DFT results

Calculations on a single Mo adatom on Cu(111) with 0.25 ML In substituted into the top layer with r2SCAN+rVV10 (remark: functionals disagree on its spin; the added element's arrangement is assumed) yield a ΔE for adatom–surface atom exchange of -0.405 eV.
With r2SCAN+rVV10, we obtain for Mo/Ir(100), single adatom at a close-packed step an adatom energy at the step bottom relative to the terrace of -0.270 eV.
Calculations on a surface O atom (bonded to H and 2 La, and to Hf of the adsorbate; 0.1 Å above the adsorbate-free surface's top heavy atom) beside the adsorbed product of the step O-H* + Hf(NMe2)4 → O-Hf(NMe2)3* + HNMe2 on hydroxylated (0001) slab of hexagonal La2O3 (OH coverage: 10.0 nm⁻²) (coverage 0.83 × 10¹⁴ cm⁻²) with HSE06 ΔSCF on r2SCAN+rVV10 geometries (remark: its lab check passed, but had no case like this; one of several forms of this termination; the surface is metastable, as it has a lower form; the product may have lower forms; a little less sure, as it converged slowly) yield an O 1s core-level binding energy (CLBE, from the surface's pre-adsorption vacuum level, aligned to one measured peak) of 534.81 eV.
With rev-vdW-DF2, we obtain for H2O adsorbed on Rh(111) (remark: this method missed its lab check) an adsorption energy E_ads (negative = bound) of -0.50 eV.